Calculated properties

S2Se2SnW, atomically thin sheet | DFT-LDA | work function Φ: 5.54 eV
WS2, sheet | DFT (PBE) | work function Φ: 5.67 eV
CoMoS2Se2, atomically thin sheet, +1.5% in-plane uniaxial strain perpendicular to the shortest lattice vector | DFT (PBE) | work function Φ: 4.92 eV
Sn2GeTe4Se2, sheet | rSCAN | work function Φ: 5.47 eV